Simulation summary

compound  case  functional  remark  result
the aqueous oxidation of the Si-Si bond of SiH2F-SiH3 (a cluster model of silicon) by H2O2 with F⁻  3 further explicit waters, etchant at 1 mol/L, its parts already together, multistep oxidation  ωB97M-V/SMD//B3LYP-D4  this method missed its lab check; no saddle was found, so a constrained structure stands in for it  ΔE_elec of TS1 (Si–O formation, H transfer) vs. separated reactants -6.4 kJ/mol
acid-mediated (H3O⁺) hydrolytic rupture of the Ge–O bond in the oxidized-SiGe model compound GeF3-OSiH3 in water  3 further explicit waters, etchant at 1 mol/L, associative path  ωB97M-V/SMD//B3LYP-D4  this method missed its lab check; no saddle was found, so a constrained structure stands in for it  ΔE_elec of TS1 (Ge–O formation, H transfer) vs. separated reactants -17.7 kJ/mol